Computed values

harmonic transition-state theory on rev-vdW-DF2 predicts that CH3C(CH)OH(a) → CH3C(C)OH(a) + H(a) on the Ru(0001) facet (remark: this method missed its lab check on barriers) has a log10 k_f(200 °C) in s⁻¹ of 12.3, a log10 k_f(300 °C) in s⁻¹ of 12.6, a log10 k_f(400 °C) in s⁻¹ of 12.8 and a log10 of the reverse rate coefficient in s⁻¹ per surface site at 300 °C, for unit coverages of the reacting species of 7.0.

harmonic transition-state theory on rev-vdW-DF2 gives SiH3CH3* dissociation to CH3* + SiH3* on Si-terminated MoSi2(112) (tetragonal phase) (remark: this method missed its lab check on barriers; the surface itself rearranges) a log10 k_f(200 °C) in s⁻¹ of -1.8, a log10 k_f(300 °C) in s⁻¹ of 0.4, a log10 k_f(400 °C) in s⁻¹ of 2.0, a log10 of the reverse rate coefficient in s⁻¹ per surface site at 300 °C, for unit coverages of the reacting species of -8.5 and a log10 of the reactive sticking coefficient at 300 °C of -11.8.

harmonic transition-state theory on RPBE//rev-vdW-DF2 gives the reaction IrO(chd)* → Ir(chd)* + O* on Ir(111) (chd: 1,3-cyclohexadiene) a log10 k_f(200 °C) in s⁻¹ of 13.0, a log10 k_f(300 °C) in s⁻¹ of 13.1, a log10 k_f(400 °C) in s⁻¹ of 13.1 and a log10 of the reverse rate coefficient in s⁻¹ per surface site at 300 °C, for unit coverages of the reacting species of 5.8.

harmonic transition-state theory on RPBE//rev-vdW-DF2 gives the reaction HCHO* → HCO* + H* on Mo(111) a log10 k_f(200 °C) in s⁻¹ of 8.6, a log10 k_f(300 °C) in s⁻¹ of 9.5, a log10 k_f(400 °C) in s⁻¹ of 10.1, a log10 of the reverse rate coefficient in s⁻¹ per surface site at 300 °C, for unit coverages of the reacting species of 8.1 and a log10 of the reactive sticking coefficient at 300 °C of 0.0.